Q: What does r2SCAN+rVV10 give for aniline adsorbed on Ru(0001), with a quarter layer of O in hcp hollows (2×2) (coverage 0.99 per nm², intact)?
A: The shortest bond from adsorbate N to surface Ru is 2.23 angstrom, the d_min(H···O) for N-H···O hydrogen bonds donated by the adsorbate is 2.29 angstrom, the largest C-N bond length change upon adsorption is 0.041 angstrom and the largest N-H bond length change upon adsorption is 0.012 angstrom.